Computed values

PBEsol ΔSCF on r2SCAN+rVV10 geometries run on fluorinated (-111) surface of monoclinic HfO2 with 18.3 F atoms per nm², surface F atom (bonded to Hf; 0.5 Å below the adsorbate-free surface's top heavy atom) beside intact adsorbed EtCOOH, surface concentration Γ = 0.76 nm⁻² (remark: its lab check passed, but had no case like this; the surface is metastable, as it has a lower form; a bond of the surface opens) finished: core-level F 1s binding energy (from the vacuum level of the adsorbate-free surface, calibrated to one measured line) = 691.08 eV